a free-standing (101) film of 6 cation layers cut from tetragonal (P42/nmc) Hf0.5Zr0.5O2, indexed on a 3.6 × 3.6 × 5.2 Å cell, Hf and Zr in alternate planes, with 2 H2O taken up on each face, doped with 2 Gd for Hf and 1 O vacancy per 45 Å² cell, dopants in the second cation layer at the face with the higher vacuum level before doping by PBEsol on r²SCAN+rVV10 geometries (remark: not checked against measurements; includes a lasting rearrangement of the host; includes a move of the O vacancy to the surface) => energy to dissolve cubic bixbyite Gd2O3 in the host and precipitate monoclinic HfO2 -0.443 eV per Gd